First-principles data

Formula & Case & Theory & Remark & Result \\
\hline
elementary step Si2H6(ads) + F(ads) → SiH3SiH2(ads) + HF(ads) on tetragonal MoSi2(112) (Si termination) precovered with 14.5 F nm⁻² & slab area 1.24 × 10⁻¹⁴ cm² per cell & harmonic transition-state theory on RPBE//rev-vdW-DF2 & the surface itself rearranges; an adsorbed state may be short-lived; the layer rearranges into a higher form than its reference, and a lower one may exist; the layer has a lower arrangement that the search missed; the barrier may be too high, as the path starts above the reactants' lowest state; may include a further rebuilding of the surface & common logarithm of the rate constant of the back reaction in s⁻¹ per site, at 300 °C and unit coverages -2.8 \\
gas-phase ligand exchange Hf(N(CH3)2)3Cp + AlCl3 → Hf(N(CH3)2)3Cl + AlCpCl2 & - & PW6B95-D3(BJ)//ωB97X-D3(BJ) & not checked against measurements; the saddle lies below the separated products & activation enthalpy ΔH‡ at 298 K for the singlet pathway from isolated reactants -79.7 kJ/mol \\